Simulation summary

Compound & Case & Functional & Remark & Result \\
\hline
amorphous InGaZnO4 of low density (5.53 g/cm³) & O atom (bonded to 3 In; to 2 In and 1 Ga without the defect; 2.72 Å from the defect) at interstitial H (charge -1; as a hydroxyl; nearest metals Ga at 2.3 Å, Ga at 2.4 Å, Ga at 3.0 Å, Ga at 3.0 Å and Ga at 3.1 Å) & LAK on r2SCAN geometries & such values missed their lab check; a learned potential made the glass; metals trap two of the electrons, and in HSE06 such forms are almost never as stable as charge +1; includes a lasting rearrangement of the glass & C_Q(¹⁷O) -4.93 MHz \\
the Al adatom on Al-terminated D023 Al3Zr(110) & ideal cut, lowest-energy termination & PBEsol + transition-state theory with r2SCAN vibrations & the same calculation in r2SCAN missed its lab check on pure metals' adatoms & lg D_defect (D in cm²/s, 300 °C, ⊥ [-110]) -10.9; log10(δD_s / cm³ s⁻¹) at 100 °C across [-110], stoichiometric crystal -27.7; log10(δD_s / cm³ s⁻¹) at 300 °C across [-110], stoichiometric crystal -21.0; log10(δD_s / cm³ s⁻¹) at 400 °C across [-110], stoichiometric crystal -19.2 \\
oxygen vacancy in amorphous In–Ga–Zn–O (In:Ga:Zn = 2:1:2) & sample #5, 161 atoms & HISS & a learned potential made the glass; not checked against measurements; corrected for the glass's own relaxation & depth of the thermodynamic transition level ε(+2/0) below the CBM, using the most stable site for each charge -0.05 eV \\
a 5-atom Cu cluster on monolayer MoS2 & lowest heaped or upright form & r2SCAN+rVV10 & - & shortest Cu-Cu bond length in the cluster 2.31 Å; d_min(S_surf) 2.16 Å; net Bader charge of the cluster 0.64 e; sum of the Hirshfeld spin moments of the cluster atoms 0.3 Bohr magnetons; binding energy of the cluster to the surface, relative to the free cluster in the same frozen geometry (positive if bound) 3.73 eV \\